| compound | symmetry | functional | result |
|---|---|---|---|
| monoclinic Rb₂ZnGeTe₄ | C2 | r²SCAN | magnetic moment 0.00 μ_B/atom |
| rhombohedral Sb₃As | R3 | r2SCAN+rVV10 | crystallographic density Dx 6.01 g/cc; E_coh per atom 2.80 eV/atom |